1. amorphous InGaZnO4 of low density (5.53 g/cm³), O atom (bonded to 2 In and 1 Zn; 3.54 Å from the defect) at an O vacancy (charge 0; the missing O was bonded to 1 Ga and 3 Zn; nearest metals Zn at 1.7 Å, Ga at 1.8 Å, Zn at 2.2 Å, Zn at 3.3 Å and Zn at 3.5 Å): HSE06 on r2SCAN geometries (remark: such values missed their lab check; a learned potential made the glass) C_Q (e²qQ/h) of ¹⁷O 5.10 MHz
2. a-In–Ga–Zn–O with cation ratio In:Ga:Zn = 4:2:3, O atom (bonded to 1 In and 3 Zn; 3.72 Å from the defect) at interstitial H (charge -1; as H on metal; nearest metals In at 1.8 Å, Zn at 2.3 Å, In at 2.8 Å, Zn at 3.0 Å and Zn at 3.1 Å): LAK on r2SCAN geometries (remark: such values missed their lab check; a learned potential made the glass; usually not the lowest form at this charge) C_Q (e²qQ/h) of ¹⁷O -3.40 MHz
3. a-In–Ga–Zn–O with cation ratio In:Ga:Zn = 3:1:2, O atom (bonded to 1 Ga and 2 Zn at 1.84 to 2.00 Å), quenched, defect-free, sample ID 7: r²SCAN (remark: such values missed their lab check; a learned potential made the glass) C_Q (e²qQ/h) of ¹⁷O 4.05 MHz, asymmetry parameter η of the electric field gradient tensor 0.53
4. amorphous In-Ga-Zn oxide (In:Ga:Zn = 2:2:1), O atom (bonded to 1 In, 1 Ga and 2 Zn at 1.91 to 2.34 Å), defect-free, quenched sample 5: HSE06 on r2SCAN geometries (remark: such values missed their lab check; a learned potential made the glass) C_Q (e²qQ/h) of ¹⁷O -1.99 MHz
5. a-In–Ga–Zn–O with cation ratio In:Ga:Zn = 1:1:2, O atom (bonded to 2 In and 1 Zn; 3.66 Å from the defect) at interstitial H (charge -1; as a hydroxyl; nearest metals Ga at 2.5 Å, In at 2.7 Å, Ga at 2.8 Å, In at 3.0 Å and Zn at 3.1 Å): LAK on r2SCAN geometries (remark: such values missed their lab check; a learned potential made the glass; the structure isn't a minimum in HSE06; metals trap two of the electrons, and in HSE06 such forms are almost never as stable as charge +1; includes a lasting rearrangement of the glass) C_Q (e²qQ/h) of ¹⁷O 3.99 MHz
6. amorphous In-Ga-Zn oxide (In:Ga:Zn = 1:3:2), O atom (bonded to 1 In, 1 Ga and 1 Zn; 3.05 Å from the defect) at an O vacancy (charge +2; the missing O was bonded to 1 In, 1 Ga and 1 Zn; nearest metals Zn at 2.4 Å, In at 2.5 Å, Ga at 2.8 Å, Zn at 3.1 Å and Zn at 3.3 Å): r²SCAN (remark: such values missed their lab check; a learned potential made the glass) C_Q (e²qQ/h) of ¹⁷O 5.01 MHz, asymmetry parameter η of the electric field gradient tensor 0.66
7. amorphous-phase In2O3, O atom (bonded to 4 In; 2.53 Å from the defect) at an O vacancy holding one H (charge -1; as H on metal; the missing O was bonded to 3 In; nearest metals In at 1.4 Å, In at 1.9 Å, In at 2.3 Å, In at 3.1 Å and In at 3.8 Å): LAK on r2SCAN geometries (remark: such values missed their lab check; a learned potential made the glass; metals trap two of the electrons, and in HSE06 such forms are almost never as stable as charge +1) C_Q (e²qQ/h) of ¹⁷O -0.81 MHz
8. a-In–Ga–Zn–O with cation ratio In:Ga:Zn = 3:1:1, O atom (bonded to 1 In and 2 Ga; 1.65 Å from the defect) at an O vacancy holding two H (charge +2; as one H on metal and a hydroxyl; the missing O was bonded to 3 In and 1 Ga; nearest metals Ga at 1.7 Å, In at 2.3 Å, In at 2.6 Å, In at 2.9 Å and In at 3.3 Å): LAK on r2SCAN geometries (remark: such values missed their lab check; a learned potential made the glass) C_Q (e²qQ/h) of ¹⁷O 3.48 MHz
9. amorphous gallium zinc oxide with an atomic Ga:Zn ratio of 2:1, O atom (bonded to 2 Ga and 1 Zn; 2.38 Å from the defect) at an O vacancy holding two H (charge 0; as two H on metals; the missing O was bonded to 3 Ga; nearest metals Ga at 1.6 Å, Ga at 2.2 Å, Ga at 3.1 Å, Zn at 3.2 Å and Ga at 3.3 Å): LAK on r2SCAN geometries (remark: such values missed their lab check; a learned potential made the glass) C_Q (e²qQ/h) of ¹⁷O 4.63 MHz
10. a-In–Ga–Zn–O with cation ratio In:Ga:Zn = 2:1:1, O atom (bonded to 3 In and 1 Zn; to 2 In and 2 Zn without the defect; 2.60 Å from the defect) at interstitial H (charge +1; as a hydroxyl; nearest metals Zn at 2.4 Å, In at 2.6 Å, Zn at 2.6 Å, Ga at 2.7 Å and In at 2.8 Å): LAK on r2SCAN geometries (remark: such values missed their lab check; a learned potential made the glass; includes a lasting rearrangement of the glass; the sign means little, as η is near 1) C_Q (e²qQ/h) of ¹⁷O -2.67 MHz
11. amorphous Ga-Zn oxide (Ga:Zn = 5:1), O atom (bonded to 2 Ga and 1 Zn; 2.11 Å from the defect) at an O vacancy (charge +2; the missing O was bonded to 3 Ga and 1 Zn; nearest metals Ga at 1.9 Å, Zn at 2.4 Å, Ga at 2.4 Å, Ga at 2.5 Å and Ga at 3.2 Å): HSE06 on r2SCAN geometries (remark: such values missed their lab check; a learned potential made the glass) C_Q (e²qQ/h) of ¹⁷O 6.17 MHz
12. amorphous Ga-Zn oxide (Ga:Zn = 1:1), O atom (bonded to 3 Ga at 1.81 to 1.93 Å), defect-free, quenched sample 1: r²SCAN (remark: such values missed their lab check; a learned potential made the glass) C_Q (e²qQ/h) of ¹⁷O 5.28 MHz, asymmetry parameter η of the electric field gradient tensor 0.35